First-principles data

Crystal  Space group  Theory  Mean Bader basin volume (Y) [Å³]  Mean Bader basin volume (Se) [Å³]  Mean Bader basin volume (F) [Å³]
YSeF  Cmcm  DFT-r2SCAN  13.9  37.8  14.0